[PET-OMat-S (machine-learned potential)] Ni2HfGe2 [I4/mmm], neutral Ge-on-Ni antisite, 25-atom cell, from the pure elements: E_f = 2.18 eV
[PBEsol] In₂CuAu₇Sb₂ [C2/m], neutral antisite Au on the In sublattice (Au_In), relative to the pure elements, supercell of 24 atoms: E_f = 1.07 eV